Calculated properties

Crystal & System & Theory & Result \\
\hline
transition state of the gas-phase protolysis Rh(EtCp)(chd) + CH3OH → Rh(CH3O)(chd) + EtCpH & singlet path; EtCpH: 1-ethylcyclopentadiene, chd: 1,3-cyclohexadiene & ωB97X-D3(BJ) & r(H–C) for the bond being formed 1.24 Å; Mayer's bond order for the nascent hydrogen-carbon bond 0.65 \\
reactant complex of the gas-phase protolysis Ru(EtCp)(dmpd) + HCOOH → Ru(HCOO)(dmpd) + EtCpH & singlet; EtCpH: 1-ethylcyclopentadiene, dmpd: 2,4-dimethylpentadienyl & ωB97X-D3(BJ) & separation of the hydrogen and carbon atoms between which the reaction forms a bond 3.54 Å; Mayer bond order of the H–C bond formed in the reaction 0.00 \\
transition state of the gas-phase protolysis WH2Cp2 + CH3SH → WH2(CH3S)Cp + CpH & on the singlet surface & ωB97X-D3(BJ) & r(H–C) for the bond being formed 1.43 Å; Mayer's bond order for the nascent hydrogen-carbon bond 0.42 \\
gas-phase protolysis Pt(CH3)(NH2)2Cp + NH3 → Pt(NH2)3Cp + CH4 & - & ωB97X-D3(BJ) & length of the newly formed H–C bond in the second product 1.10 Å; MBO(H–C) for the new bond in the second product 1.00 \\
W(CH$_{3}$)$_{4}$(OH)$_{2}$ + H$_{2}$O → W(CH$_{3}$)$_{3}$(OH)$_{3}$ + CH$_{4}$ TS (protolysis, gas phase) & on the singlet surface & ωB97X-D3(BJ) & r(H–C) for the bond being formed 1.36 Å; Mayer's bond order for the nascent hydrogen-carbon bond 0.46 \\
transition state of the gas-phase protolysis Ru(MeCp)2 + CH3OH → Ru(CH3O)(MeCp) + MeCpH & singlet path; MeCpH: 1-methylcyclopentadiene & ωB97X-D3(BJ) & r(H–C) for the bond being formed 1.28 Å; Mayer's bond order for the nascent hydrogen-carbon bond 0.61 \\
Al(C$_{2}$H$_{5}$)$_{3}$ + CH$_{3}$CH$_{2}$OH → Al(CH$_{3}$CH$_{2}$O)(C$_{2}$H$_{5}$)$_{2}$ + C$_{2}$H$_{6}$ TS (protolysis, gas phase) & on the singlet surface & ωB97X-D3(BJ) & r(H–C) for the bond being formed 1.51 Å; Mayer's bond order for the nascent hydrogen-carbon bond 0.33 \\
reactant complex of the gas-phase protolysis TaH3Cp2 + CH3SH → TaH3(CH3S)Cp + CpH & singlet state & ωB97X-D3(BJ) & separation of the hydrogen and carbon atoms between which the reaction forms a bond 2.91 Å; Mayer bond order of the H–C bond formed in the reaction 0.00 \\
the product complex of the gas-phase protolysis TaH3Cp2 + PH3 → TaH3(PH2)Cp + CpH & singlet & ωB97X-D3(BJ) & separation of the hydrogen and carbon atoms between which the reaction forms a bond 1.10 Å; Mayer bond order of the H–C bond formed in the reaction 0.92 \\
transition state of the gas-phase protolysis Ir(CH2CHCHCH2)Cp + HCOOH → Ir(CH2CHCHCH2)(HCOO) + CpH & on the singlet surface & ωB97X-D3(BJ) & r(H–C) for the bond being formed 1.40 Å; Mayer's bond order for the nascent hydrogen-carbon bond 0.46 \\
the transition state of the gas-phase protolysis GaH(C2H5)2 + H2 → GaH2(C2H5) + C2H6 & singlet path & ωB97X-D3(BJ) & r(H–C) for the bond being formed 1.51 Å; Mayer's bond order for the nascent hydrogen-carbon bond 0.28 \\
the transition state of the gas-phase protolysis Al(CH3)2Cl + CH3C(O)OH → Al(CH3C(O)O)(CH3)Cl + CH4 & singlet path & ωB97X-D3(BJ) & r(H–C) for the bond being formed 1.44 Å; Mayer's bond order for the nascent hydrogen-carbon bond 0.42 \\
the transition state of the gas-phase protolysis Rh(MeCp)(chd) + PH3 → Rh(PH2)(chd) + MeCpH & singlet path; MeCpH: 1-methylcyclopentadiene, chd: 1,3-cyclohexadiene & ωB97X-D3(BJ) & r(H–C) for the bond being formed 1.38 Å; Mayer's bond order for the nascent hydrogen-carbon bond 0.46 \\
Al(C$_{2}$H$_{5}$)F$_{2}$ + HF → AlF$_{3}$ + C$_{2}$H$_{6}$ TS (protolysis, gas phase) & on the singlet surface & ωB97X-D3(BJ) & r(H–C) for the bond being formed 1.61 Å; Mayer's bond order for the nascent hydrogen-carbon bond 0.24 \\
Si(CH$_{3}$)$_{4}$ + PH$_{3}$ → CH$_{3}$Si(CH$_{3}$)$_{2}$PH$_{2}$ + CH$_{4}$ TS (protolysis, gas phase) & on the singlet surface & ωB97X-D3(BJ) & r(H–C) for the bond being formed 1.29 Å; Mayer's bond order for the nascent hydrogen-carbon bond 0.46 \\
pre-reactive complex for the protonolysis reaction Pt(CH$_{3}$O)(CH$_{3}$)(CO)$_{2}$ + CH$_{3}$OH → Pt(CH$_{3}$O)$_{2}$(CO)$_{2}$ + CH$_{4}$ in the gas phase & singlet state & ωB97X-D3(BJ) & separation of the hydrogen and carbon atoms between which the reaction forms a bond 4.25 Å; Mayer bond order of the H–C bond formed in the reaction 0.00 \\
product complex of the gas-phase protolysis Ru(C2H5)Cp(CO)2 + CH3SH → Ru(C2H5)(CH3S)(CO)2 + CpH & singlet state & ωB97X-D3(BJ) & separation of the hydrogen and carbon atoms between which the reaction forms a bond 1.10 Å; Mayer bond order of the H–C bond formed in the reaction 0.90 \\